With PBEsol, we obtain for cubic Ba3GaO (Pm-3m) a Poisson's ratio (Voigt–Reuss–Hill average) of 0.293, a longitudinal acoustic velocity (polycrystalline average) of 3.350 km s⁻¹, a vt (polycrystal) of 1.812 km s⁻¹ and a Debye characteristic temperature from elastic data of 192.5 K. Calculations on tetragonal TaCo2Ni (I-4m2) (applied [100]–[001] shear of +4.5%) with rev-vdW-DF2 yield a net magnetic moment μ of 0.38 μB per atom.